Calculated properties

crystal & space group & case & theory & result \\
\hline
hafnium cobalt sulfide (Hf$_{6}$CoS$_{2}$) & #189 & - & PET-OMat-S (machine-learned potential) & bulk modulus K 131 GPa \\
vanadium platinum sulfide (VPt$_{2}$S$_{6}$) & #148 & (10$\bar{1}$0)-layered antiferromagnetic order & r2SCAN+rVV10 & crystal density 6.268 g/cm3; mean distance to the closest neighbouring atom 2.384 Å \\